Calculated properties

MgZnCl4 [Pc] by r2SCAN → mixing enthalpy with respect to Pna21 ZnCl₂ and Pna21 MgCl₂ 1.407 meV per atom